## HfTaSi8C10 [Cm]
PET-OMat-S (machine-learned potential) results
remark: without LO-TO splitting
ω_max(Γ): 828 cm^-1